[CCSD(T)//ωB97X-D3(BJ)] reaction C2HF(g) + e⁻ → CF⁺(g) + CH(g) + 2e⁻, parent molecule: fluoroacetylene: minimum energy thermochemically required for the reaction at 0 K = 16.49 eV
[r²SCAN-D4//ωB97X-D3(BJ)] gas-phase ion-pair formation e⁻ + SiMe3Cl → SiMe3⁺ + Cl⁻ + e⁻ (remark: not checked against measurements): minimum energy thermochemically required for the reaction at 0 K = 7.67 eV
[B2GP-PLYP-D3(BJ)//ωB97X-D3(BJ)] Cl⁻ + Zn(SiCl3)⁺ ion-pair channel of gas-phase Zn(SiCl3)Cl under electron impact (remark: not checked against measurements): minimum energy thermochemically required for the reaction at 0 K = 8.12 eV
[PBE0-D3(BJ)//ωB97X-D3(BJ)] reaction TeBr(NH2)(g) + e⁻ → TeBr(g) + NH2⁺(g) + 2e⁻ (remark: not checked against measurements): minimum energy thermochemically required for the reaction at 0 K = 13.36 eV
[PBE0-D3(BJ)//ωB97X-D3(BJ)] the gas-phase dissociative electron attachment e⁻ + ReO2F2 → ReO2F + F⁻ (remark: not checked against measurements): minimum energy thermochemically required for the reaction at 0 K = 1.05 eV
[CCSD(T)//ωB97X-D3(BJ)] H⁻ + MoHF⁺ ion-pair channel of gas-phase MoH2F under electron impact (remark: not checked against measurements): minimum energy thermochemically required for the reaction at 0 K = 10.43 eV
[r²SCAN-D4//ωB97X-D3(BJ)] gas-phase dissociative ionization e⁻ + SH(NEtMe) → S(NEtMe)⁺ + H + 2 e⁻ (remark: not checked against measurements): minimum energy thermochemically required for the reaction at 0 K = 10.39 eV
[ωB97M-V//ωB97X-D3(BJ)] gas-phase dissociative ionization e⁻ + GeCl4(NMe3) → GeCl3(NMe3) + Cl⁺ + 2 e⁻ (remark: not checked against measurements): minimum energy thermochemically required for the reaction at 0 K = 16.25 eV